trigonal ZrHfS2Se2 [P3m1, no. 156], substitutional As impurity at the S site (next to 3 Hf), biaxial ε∥ = +2.4% on (0001), doping level 1/8 | HSE06 hybrid DFT | calculated energy separation between the highest filled and lowest empty states: 0.000 eV
tetragonal In4As3P [P-42m, no. 111], substitutional S impurity at the As site (site 1 of 2), biaxial ε∥ = +1.6% on (001), 16.7% S | vdW-DF-C09 | calculated energy separation between the highest filled and lowest empty states: 0.000 eV
trigonal AlGaBAs3 [P3m1, no. 156], neutral Ga-site vacancy, cell size N_atoms = 24 | r2SCAN meta-GGA | calculated energy separation between the highest filled and lowest empty states: 0.000 eV
triclinic SnGe3 [P1, no. 1], neutral Ge-on-Sn antisite defect (next to 3 Ge and 1 Sn), cell size N_atoms = 24 | HSE06 hybrid DFT | calculated energy separation between the highest filled and lowest empty states: 0.000 eV
orthorhombic indium mononitride [Cmc21, no. 36], biaxially strained by -2.25% in the (11-20) plane | DFT (PBEsol) | calculated energy separation between the highest filled and lowest empty states: 0.000 eV
CdZnO2 [P3m1], Mn substituting for Zn (site 2 of 3), 1 in 9 | LDA+U (remark: doubtful: the moment doesn't fit the electron count, so bands are partly filled on this k-mesh) | calculated energy separation between the highest filled and lowest empty states: 0.000 eV
trigonal Mo2W2Se5Te3 [P3m1, no. 156] | DFT (PBEsol) | calculated energy separation between the highest filled and lowest empty states: 0.034 eV
tetragonal niobium monophosphide [I41md, no. 109], neutral Nb-site vacancy, cell size N_atoms = 36 | r2SCAN meta-GGA (remark: doubtful) | calculated energy separation between the highest filled and lowest empty states: 0.000 eV
trigonal elemental selenium [P3121, no. 152], substitutional Cl dopant, 5.56% Cl-doped | DFT-LDA | calculated energy separation between the highest filled and lowest empty states: 0.000 eV
hexagonal WMoS4 [P-6m2, no. 187], neutral Mo self-interstitial, -1% biaxial strain in the (0001) plane, 24-atom supercell | PBE0 | calculated energy separation between the highest filled and lowest empty states: 0.000 eV
hexagonal CrWSe4 [P-6m2, no. 187], substitutional P impurity at the Se site (next to 3 W), site fraction 1/16 | rev-vdW-DF2 | calculated energy separation between the highest filled and lowest empty states: 0.000 eV
tetragonal scandium orthotantalate [I-4m2, no. 119], substitutional F impurity at the O site (next to 1 Sc and 2 Ta), 12.5% F-doped | r2SCAN meta-GGA | calculated energy separation between the highest filled and lowest empty states: 0.000 eV
Mo2SSeTe2 [P3m1] | LAK | calculated energy separation between the highest filled and lowest empty states: 0.086 eV
BiTe [P-3m1] | PBE+D3(BJ) | calculated energy separation between the highest filled and lowest empty states: 0.061 eV
2H-molybdenum(IV) selenide, neutral Se-site vacancy, cell size N_atoms = 24 | GFN1-xTB (tight binding) (remark: doubtful: it relaxed to a cell whose proportions differ from the given one's by over 8%) | calculated energy separation between the highest filled and lowest empty states: 0.184 eV
Hf4Se7Te [Pm], Bi substituting for Se (site 1 of 7), 14.3% Bi | PBE+D3(BJ) | calculated energy separation between the highest filled and lowest empty states: 0.000 eV
monoclinic sodium cuprate(III) [C2/m, no. 12], substitutional F impurity at the O site, 8.33% F-doped | revTPSS | calculated energy separation between the highest filled and lowest empty states: 0.000 eV
Ge3Si [P-4m2], Ga substituting for Si, 1 in 16 | DFT-LDA | calculated energy separation between the highest filled and lowest empty states: 0.000 eV
rhombohedral zinc tin nitride [R3m, no. 160], substitutional Sb impurity at the Sn site, site fraction 1/7 | DFT (PBE) | calculated energy separation between the highest filled and lowest empty states: 0.000 eV
tetragonal germanium [P43212, no. 96], neutral monovacancy (site 2 of 2), cell size N_atoms = 24 | DFT (PBE) | calculated energy separation between the highest filled and lowest empty states: 0.000 eV
CdHgSTe [R3m], neutral Hg vacancy, 28-atom cell | DFT (PBEsol) | calculated energy separation between the highest filled and lowest empty states: 0.000 eV
rhombohedral chromic fluoride [R-3c, no. 167], substitutional Co impurity at the Cr site, site fraction 1/8 | PBE0 | calculated energy separation between the highest filled and lowest empty states: 2.543 eV | net spin magnetization integrated over the cell: 25 μ_B | maximum site-projected spin moment: 3.348 μ_B
AlN, neutral N-on-Al antisite in a sheet, 32-atom cell | DFT (PBE) | calculated energy separation between the highest filled and lowest empty states: 0.000 eV
Ge2Si [C2/m], Al substituting for Si, 8.33% Al | GFN1-xTB (tight binding) | calculated energy separation between the highest filled and lowest empty states: 0.000 eV
tetragonal caesium tetrachloropalladate(II) [P4/mmm, no. 123] | DFT (PBE) | calculated energy separation between the highest filled and lowest empty states: 1.692 eV
rhombohedral Mn2SSe [R-3m, no. 166], neutral Mn-site vacancy, cell size N_atoms = 28 | DFT (PBEsol) (remark: doubtful: the moment doesn't fit the electron count, so bands are partly filled on this k-mesh) | calculated energy separation between the highest filled and lowest empty states: 0.000 eV | calculated largest energy gap near the Fermi level: 0.374 eV
ilmenite-type magnesium metastannate, substitutional Cu impurity at the Mg site, site fraction 1/8 | HSE06 hybrid DFT | calculated energy separation between the highest filled and lowest empty states: 3.204 eV | net spin magnetization integrated over the cell: 1 μ_B | maximum site-projected spin moment: 0.806 μ_B
β-antimony dioxide, substitutional Ge impurity at the Sb site (4-fold site), site fraction 1/12 | PBE0 | calculated energy separation between the highest filled and lowest empty states: 2.721 eV | net spin magnetization integrated over the cell: 1 μ_B | maximum site-projected spin moment: 0.141 μ_B
epsilon-molybdic anhydride, substitutional P impurity at the O site (site 2 of 3), site fraction 1/24 | rVV10 (remark: doubtful: the moment doesn't fit the electron count, so bands are partly filled on this k-mesh) | calculated energy separation between the highest filled and lowest empty states: 0.000 eV
orthorhombic Ga3InAs4 [Amm2, no. 38], neutral In-site vacancy, cell size N_atoms = 32 | DFT (PBEsol) | calculated energy separation between the highest filled and lowest empty states: 0.000 eV
trigonal SnPb2Se3 [P-3m1, no. 164], substitutional Te impurity at the Se site (next to 6 Pb), site fraction 1/12 | DFT (PBEsol) | calculated energy separation between the highest filled and lowest empty states: 0.000 eV
trigonal ZrSiC2 [P3m1, no. 156], substitutional Ga impurity at the Si site (site 1 of 3), 16.7% Ga-doped | DFT (PBE) | calculated energy separation between the highest filled and lowest empty states: 0.000 eV